When the reaction C2H5S2* → C2H4S + S* + H* at a full inhibitor layer of 1,2-ethanedithiol (bound by ethanedithiol + OH* → C2H5S2* + H2O; 3.3 per nm²) on a-HfO2 slab with 6.7 surface OH per nm² (1.19 nm² cell) is calculated with optB88-vdW//r2SCAN+rVV10 (remark: r2SCAN+rVV10 missed its lab check on layers' densities and losses; one patch of a glass that a learned potential made), the energy barrier to reaction is 2.28 eV, the energy of reaction to the adsorbed products is 1.06 eV, the energy change of reaction, with the gaseous product released from the surface is 1.92 eV and the energy of desorption of the volatile product is 0.85 eV.
When Mo(CO)6 adsorbed on a full inhibitor layer of CF3COOH (bound by CF3COOH → C2O2F3* + ½ H2; 5.6 per nm²) on bare TiN(100) (1.78 nm² cell) is calculated with rev-vdW-DF2//r2SCAN+rVV10 (remark: not checked against measurements), the non-dissociative adsorption energy (negative if bound) is -0.25 eV.